Calculated properties

In5P3As2 (I-4m2), (100) surface, 8.4 Å film
functional: r2SCAN
E_vac − E_CBM: 3.88 eV

rhombohedral Hf₂Ti₂P₃ (R3, No. 146), neutral hafnium vacancy (next to 6 P and 3 Ti), 28-atom cell, from the pure elements
functional: PBE
energy of formation: 2.11 eV